With r2SCAN+rVV10 with HSE06 band edges, we obtain for Br on Cl's site in C14H14Cl2N4Zn in P21 (site 2a at 0.39 0.02 0.13, in equilibrium with the phases into which the crystal would decompose) a ΔE$_{f}$(q = 0) with the Fermi energy at the VBM of 0.17 eV.
With r2SCAN with HSE06 band edges, we obtain for Zr at the Sc position ($\mathrm{Zr_{Sc}}$) in ScKO$_{2}$ in R$\bar{3}$m (in the growth that favours it most) (remark: further charges may be stable) a ΔE$_{f}$(q = +1) with the Fermi energy at the VBM of -3.88 eV and a ΔE$_{f}$(q = 0) with the Fermi energy at the VBM of 0.81 eV.